DFT results

Si-I, Re_{i} defect, charge -1, spin 1, about Td symmetry, nucleus: Si with 4 Si at 2.36 Å, 6.08 Å from the atom with the most spin, mean of 24 alike
functional: HSE
remark: sensitive to the k-mesh
spin density integrated over the atom's Voronoi cell: 0.005 electrons
PAW-sphere s spin population of the atom: 0.001 electrons
PAW-sphere p spin population of the atom: 0.001 electrons